Simulation summary

compound	space group	case	functional	remark	result
orthorhombic WCsS$_3$	Immm	neutral tungsten vacancy, tungsten-rich environment	r2SCAN+rVV10	-	formation energy 2.84 eV
trigonal InAg$_3$F$_6$	P$\bar{3}$1c	-	r2SCAN+rVV10	-	volume 14.4 Å³ per atom
rhombohedral Ga$_{12}$La$_5$	R$\bar{3}$m	-	r2SCAN+rVV10	-	volume 23.2 Å³ per atom
Sr2MgHgP2F2	P-4m2	-	HSE06	-	calculated band gap 1.85 eV
Nb3Ge	P1	(110) surface	r²SCAN	-	surface energy 1.81 J/m²
orthorhombic Ir$_2$Au$_2$PtHg$_3$Te$_6$	Cmcm	-	r²SCAN	-	density 10.95 g/cm³; cohesive energy 3.18 eV/atom; states at Fermi level 0.193 per eV per atom
monoclinic Al$_2$Ga$_2$CuLiRb$_2$S$_8$	C2/c	-	r2SCANh	-	formation energy -1.27 eV per atom
triclinic Mo$_6$NiTe$_8$	P$\bar{1}$	-	r²SCAN	-	magnetic moment 0.00 μB per atom
orthorhombic Ni$_3$O$_4$ (201)	Cmmm	on: anion	r2SCAN+U	-	adsorption energy of H on an anion -2.04 eV
tetragonal Nb$_4$O	I4/mmm	-	r²SCAN	-	bulk modulus 208 GPa
rhombohedral TaPdBaKO$_6$ (10$\bar{1}$7)	R3m	-	r2SCAN+rVV10	may be polar	surface energy 1.37 J/m²
pyrochlore scandium disilicate	-	compare: structure	LDA	-	calculated band gap in LDA 3.85 eV
Cs5LaBi4Te10	Cmcm	-	HSE06	-	calculated band gap 1.87 eV
ReTcO6	Fm-3m	-	r²SCAN	-	formation energy -1.62 eV per atom
cubic AlGa$_3$Cu$_{12}$	Im$\bar{3}$m	-	r²SCAN	-	density 8.55 g/cm³; energy above competing phases 11 meV/atom; cohesive energy 3.80 eV/atom; states at Fermi level 0.29 per eV per atom
monoclinic Ni$_4$Ge$_3$Si (012)	P2$_1$/m	without spin polarization	r2SCAN+rVV10	-	surface energy 1.67 J/m²
orthorhombic B$_6$AsP$_5$ (010)	C222	-	r²SCAN	may be polar	surface energy 2.36 J/m²
trigonal Sn$_3$Au$_3$Li$_5$Na	P3m1	-	a learned potential, on slabs that it relaxed and DFT didn't	-	mean surface energy of the equilibrium shape, from slabs that a learned potential relaxed and DFT didn't 0.51 J/m²; share of the equilibrium shape on its main form of face, from slabs that a learned potential relaxed and DFT didn't 56 %; flatness of the equilibrium shape, from slabs that a learned potential relaxed and DFT didn't 2.5; elongation of the equilibrium shape, from slabs that a learned potential relaxed and DFT didn't 1; sphericity of the equilibrium shape, from slabs that a learned potential relaxed and DFT didn't 0.76
InAlN2	Pna21	(010) surface	r2SCAN+rVV10	-	surface energy 2.16 J/m²
rhombohedral Tb$_4$Ba$_3$O$_9$	R32	-	r²SCAN	-	bulk modulus 112 GPa
trigonal W$_3$MnMgN$_5$	P3m1	-	r²SCAN	-	formation energy -0.69 eV per atom
orthorhombic RhNbSi	Pnma	-	r²SCAN	-	calculated band gap 0.00 eV
trigonal CuGe$_3$SbTe (0001)	P3m1	-	r2SCAN+rVV10	-	surface energy 0.47 J/m²
hexagonal Ga$_3$Cu$_2$AgO$_6$	P6$_3$/mmc	-	HSE06	-	magnetic moment 0.00 μB per atom